Simulation summary

Task: estimate the optB88-vdW result for ZnAg2Au [I4/mmm] (lattice fixed to that of AuCu2Zn).
Answer: density of states within about 0.2 eV of the Fermi energy 0.250 states/eV per atom and mean magnitude of the group velocity on the Fermi surface 13.30 10⁵ m/s

Task: estimate the PBEsol on HSE06 bands+SOC result for YNaSe2 [P-3m1].
Answer: hole mobility μh at 300 K (averaged over directions) 32.49 cm2/V·s, 300 K ab-plane hole mobility μh 45.15 cm2/V·s and hole mobility along the c axis at 300 K 7.174 cm2/V·s

Task: estimate the r2SCAN meta-GGA result for Sn2AgYS4 [P2/m] (-2% uniaxial deformation along [001]).
Answer: total energy per atom referenced to zero strain 2.161 meV per atom and uniaxial stress σ (positive in tension) -1.470 GPa

Task: estimate the OFR2 result for Sb3O4I [P4/mmm].
Answer: mean atomic volume 17 Å³ per atom

Q: What does r2SCAN meta-GGA give for Cu2FeSr3O6 [C2/m] (lattice fixed to that of Ca3FeCu2O6)?
A: The density of states within about 0.4 eV of the Fermi energy is 0.129 states/eV per atom, the spin polarisation near the Fermi level is -18.83 % and the maximum local spin moment is 2.705 μB.

Q: What does AM05 give for Ag5Sr [P6/mmm] (lattice fixed to that of SrMg5)?
A: The theoretical bandgap energy is 0.0 eV.

Task: estimate the HISS result for PdBaGe3 [I4mm] (-2% uniaxial deformation along [110]).
Answer: mean atomic volume 21 Å³ per atom

Q: What does r2SCAN meta-GGA give for Al3Ca4LiN6 [Im-3m]?
A: The theoretical bandgap energy is 0.3 eV.

Task: estimate the r2SCAN meta-GGA result for MgAl8 [I4/mmm].
Answer: bulk modulus K 82 GPa

Q: What does PET-OMat-S (machine-learned potential) give for AlZnSbTe [R3m] (ε = +2% along [1-100], all other strain components zero)?
A: The total energy per atom referenced to zero strain is 3.090 meV per atom and the uniaxial stress σ (positive in tension) is 1.601 GPa.

Task: estimate the r2SCAN meta-GGA result for Pt2YLa [Amm2].
Answer: lattice parameter a 4.524 Å, b lattice parameter 3.877 Å, c-axis length 10.80 Å, density ρ 10.83 g/cc, average nearest-neighbor distance 2.957 Å and minimum distance from Y to its nearest neighbors 2.996 Å

Task: estimate the DFT (PBEsol) result for WBa2O5 [C2/c].
Answer: mean atomic volume 16 Å³ per atom

Task: estimate the r2SCAN+D3(BJ) result for Sn2HfS5Se [Cm] (remark: doubtful).
Answer: harmonic average of the effective mass of holes over crystal directions 0.402 m_0

Q: What does AM05 give for Mn2YGeSi [I4mm]?
A: The mean atomic volume is 16 Å³ per atom.

Q: What does HSE06 hybrid DFT give for SnAg [Cmcm] (remark: doubtful: it relaxed to a cell whose proportions differ from the given one's by over 8%)?
A: The density of states within about 0.2 eV of the Fermi energy is 0.325 states/eV per atom and the mean magnitude of the group velocity on the Fermi surface is 10.76 10⁵ m/s.

Task: estimate the DFT (PBEsol) result for Pb2Sn2CaS5 [Imm2] (remark: doubtful: the gap is so narrow that the bands may be inverted).
Answer: CBM effective mass 0.20 m_0